trimethyl(pyrrolidino)silane adsorbed on TiN(111), with a full layer of O in the places of the next N, adsorbed as the whole molecule, 1.08 per square nanometre; vdW-DF2 (remark: an idealized termination; a bond of the surface opens); shortest bond from adsorbate N to surface Ti: 2.15 Å